Simulation summary

## alpha-quartz GeO2, nearest-neighbor N_O–P_Ge pair, charge state 0, C1 symmetry
PBEsol at r2SCAN's lattice results
bond length P-N (at the defect): 1.552 Å